First-principles data

bare β-Si3N4(0001), C atom (bonded to H and 2 C; C-C 1.36 to 1.48 Å; one of 4 alike) of adsorbed MgCp2 (with a ligand detached from its metal), coverage 0.67 per nm² by r2SCAN on r2SCAN+rVV10 geometries (remark: the surface is metastable, as it has a lower form; partly dissociated, with a bond stretched by over 18%; at best metastable, as a reacted form is lower) => Bader effective charge of carbon in the ground state -0.14 e, final-state Bader charge of C, including the core-hole charge -1.19 e, extra electrons in the adsorbate's Bader volumes with the core hole relative to the ground state (overestimate of charge transfer) 0.19, max–min spread in initial-state C 1s chemical shifts among like atoms 0.43 eV
Al2O3 (amorphous, bare surface), C atom (bonded to 3 H, and to Al of the surface) of intact adsorbed GaMe3, coverage 0.90 × 10¹⁴ cm⁻² by r2SCAN on r2SCAN+rVV10 geometries (remark: one small patch, and a learned potential made the glass; partly dissociated, with a bond stretched by over 18%; at best metastable, as a reacted form is lower) => Bader effective charge of carbon in the ground state -0.75 e, final-state Bader charge of C, including the core-hole charge -1.35 e, extra electrons in the adsorbate's Bader volumes with the core hole relative to the ground state (overestimate of charge transfer) 0.14